diffusion of the interstitial O along the coincidence interface of RhAl(110) with O-terminated α-quartz SiO2(0001), 10:6 surface unit cells, twist angle 0°, in-plane strain in SiO2 of 0.9% and -1.1% by DFT (PBEsol) (remark: the same calculation in r2SCAN missed its lab check; an idealized interface; metastable, as the host can rebuild around the defect; some host atoms leave their sites in the lowest form) => segregation energy from the same defect in bulk RhAl (negative if bound) -2.58 eV